r2SCAN+rVV10 gives LaTiAs2 [P3, no. 143] a density of 5.79 g/cm³, an energy above competing phases of 114 meV/atom, a cohesive energy of 5.16 eV/atom and a states at Fermi level of 0.41 per eV per atom.